DFT results

CuAl2 (I4/mcm), Ti-O pair (Ti on Al's site and interstitial O), θ phase structure, 96-site supercell, 3.68 Å apart, sharing 1 host neighbour, O beside 4 Al by RPBE on rescaled r2SCAN geometries (remark: not checked against measurements; the interaction reaches far, so further shells and periodic images may matter) -> E<sub>b</sub> (positive if bound) 0.092 eV